Computed values

We ran harmonic transition-state theory on rev-vdW-DF2 on the elementary step H2O* → OH* + H* on F-covered Ir(111) with 13.6 preadsorbed F atoms per nm² (1.03 nm² of surface per periodic cell) (remark: this method missed its lab check on clean surfaces' barriers) and found that its log10 of the rate constant of the forward reaction in s⁻¹ at 200 °C is -5.4, its log10 of the rate constant of the forward reaction in s⁻¹ at 300 °C is -2.1, its log10 of the rate constant of the forward reaction in s⁻¹ at 400 °C is 0.2 and its log10 of the reverse reaction rate per site in s⁻¹ at unit coverages and 300 °C is 8.5.